{"compound": "BVSi2", "space_group": "#160", "system": "at 2 GPa", "method": "PBE", "relative change in volume ΔV/V0 [%]": -1.429}
{"compound": "La2RuAlO6", "space_group": "#123", "system": "at 5 GPa", "method": "PBEsol", "relative change in volume ΔV/V0 [%]": -2.231}